compound	space group	system	functional	result
WTaS₂Te₂	P6̄m2	bismuth dopant on a tellurium site, substituted fraction x = 1/8	r2SCAN+SOC	density of states within about 0.4 eV of the Fermi level 0.453 states/eV per atom
In₄Y₃Sr	P4/mmm	-	r2SCAN meta-GGA	density of states within about 0.4 eV of the Fermi level 0.541 states/eV per atom
TaSi2	P3112	Ti substituting for Si, 1 in 18	r2SCAN+SOC	density of states within about 0.4 eV of the Fermi level 0.312 states/eV per atom
LaRh2P2	P3221	neutral H interstitial, 30-atom cell	r2SCAN+SOC	density of states within about 0.4 eV of the Fermi level 0.477 states/eV per atom
Chevrel-phase Mo₆YS₈	-	neutral sulfur vacancy defect (next to 4 Mo), 30 atoms per supercell	HSE12s	density of states within about 0.4 eV of the Fermi level 0.248 states/eV per atom
Sn₃Pt₂	P6₃/mmc	rhenium dopant on a tin site (6-fold site), x_Re = 16.7%	DFT (PBEsol)	density of states within about 0.4 eV of the Fermi level 0.413 states/eV per atom; spin polarisation near the Fermi level 9.49 %; net spin moment of the cell 1.534 μB; largest spin moment on one atom 1.336 μB
Nb₂Hf₂CN₂	C2	boron dopant on a carbon site, substituted fraction x = 1/5	HSE06 hybrid DFT	density of states within about 0.4 eV of the Fermi level 0.325 states/eV per atom
VTi₁₀Sb₅	C2	-	DFT-LDA	density of states within about 0.4 eV of the Fermi level 1.053 states/eV per atom
Zr3Ag	Pm-3n	Cu substituting for Ag, 1 in 8	HSE06 hybrid DFT	density of states within about 0.4 eV of the Fermi level 0.834 states/eV per atom
Ag₂AuCa₄	R3̄m	neutral carbon in an interstitial position, 28 atoms per supercell	vdW-DF3-opt2	density of states within about 0.4 eV of the Fermi level 0.633 states/eV per atom
ZrRh3Zn2	P-3m1	neutral Zn-on-Zr antisite, 36-atom cell	HISS	density of states within about 0.4 eV of the Fermi level 0.284 states/eV per atom
L12 Cu₃Pd	-	lithium dopant on a copper site, x_Li = 8.33%	rev-vdW-DF2	density of states within about 0.4 eV of the Fermi level 0.339 states/eV per atom